Compound  Symmetry  Case  Method  Result
GaCoZr2  P21/m  (010) facet, 7.5 Å film  HSE06 hybrid DFT  calculated bandgap 0.00 eV
Hf5Si3  P-31m  substitutional Na on the Hf site (Na(Hf)) (8-fold site), 1 in 30  r2SCAN meta-GGA  density of electronic states g(E) within roughly 0.4 eV on either side of the Fermi level 0.471 states/eV per atom